* orthorhombic BaTaN3 [Cmcm]: LAK (remark: doubtful: it includes the strain energy of another functional's geometry) heat of formation -1.0 eV atom⁻¹
* monoclinic CsRbO2Cl [Cm]: SevenNet-0 (machine-learned potential) heat of formation -1.3 eV atom⁻¹
* rhombohedral Sb2S2Se [R3m]: r²SCAN+rVV10 heat of formation -0.3 eV atom⁻¹
* cubic Ba2LuNbO6 [Fm-3m]: rSCAN heat of formation -3.4 eV atom⁻¹
* Ti2FeIr2PdAl2 [P-4m2]: GGA-PBEsol heat of formation -0.8 eV atom⁻¹
* rhombohedral Au5Pd [R32]: AM05 (remark: doubtful: it includes the strain energy of another functional's geometry) heat of formation 0.0 eV atom⁻¹
* tetragonal Ba2Sr2Zn [P4/mmm]: PET-OMat-S (machine-learned potential) heat of formation 0.0 eV atom⁻¹
* orthorhombic BaBeSi [Pnma]: LDA heat of formation -0.2 eV atom⁻¹
* monoclinic Ba2LiMgAu4Zn4 [C2/m]: HSE heat of formation -0.5 eV atom⁻¹
* MoVB4 [Immm]: optB88-vdW (remark: doubtful: it includes the strain energy of another functional's geometry) heat of formation -0.5 eV atom⁻¹
* hexagonal Ti6Ga2As [P-62m]: r²SCAN heat of formation -0.6 eV atom⁻¹
* monoclinic Zn2Sn2Bi3As [C2]: r²SCAN heat of formation 0.0 eV atom⁻¹
* monoclinic Sr2Ag4Ga2SnSi [C2]: rev-vdW-DF2 (remark: doubtful: it includes the strain energy of another functional's geometry) heat of formation -0.3 eV atom⁻¹
* rhombohedral Ga3AlN2P2 [R3m]: r²SCAN heat of formation -0.4 eV atom⁻¹
* orthorhombic Cd2Hg2SSeTe2 [Cmm2]: PET-OMAD-S (machine-learned potential) heat of formation -0.3 eV atom⁻¹
* Ta3TiW4 [Cmmm]: OFR2 (remark: doubtful: it includes the strain energy of another functional's geometry) heat of formation 0.0 eV atom⁻¹